DFT results

[HSE06] FePb2Se2Te (P3m1, No. 156): magnetic moment = 0.66 μB/atom
[r2SCAN] SrMnO3 (C2221) (remark: not the ground state): magnetic moment = 0.60 μB/atom
[r2SCAN] FeNaRb2F5 (P4/mbm, No. 127): magnetic moment = 0.45 μB/atom
[PBEsol] Sn2Au3Co3 (R-3m, No. 166), lattice parameters set to Co3Cu3Sn2 values: magnetic moment = 0.11 μB/atom
[PBE] PtCo4Fe3 (I4/mmm, No. 139): magnetic moment = 1.91 μB/atom
[LDA] Sr2RhO4 (distrontium rhodate) (I4/mmm, No. 139): magnetic moment = 0.00 μB/atom
[PBEsol] MnZnS2 (P-6m2): magnetic moment = 1.23 μB/atom
[PBEsol] Al4YTb (P6/mmm, No. 191), +2.4% biaxial strain in (11-20), no Poisson relaxation: magnetic moment = 1.00 μB/atom
[PBEsol] MnFe (Pm-3m), +3% uniaxial strain along [111], other dimensions held: magnetic moment = 1.56 μB/atom
[PBEsol] Sr2TiCoO6 (P4/mmm): magnetic moment = 0.16 μB/atom
[r2SCAN] Mn3AgO4 (R-3c): magnetic moment = 0.00 μB/atom
[PBEsol] Pd3Pt3Fe2 (P4mm, No. 99): magnetic moment = 1.07 μB/atom
[MS2] CoAg2Al5 (P-3m1), -0.8% uniaxial strain along [0001]: magnetic moment = 0.13 μB/atom
[PBE] Ni4Nb5As4 (I4/m, No. 87): magnetic moment = 0.00 μB/atom
[LDA] Co2Au3In3 (P3m1), -1.5% uniaxial strain along [0001]: magnetic moment = 0.32 μB/atom
[PBEsol+U] YGdSb2 (R-3m, No. 166): magnetic moment = 1.75 μB/atom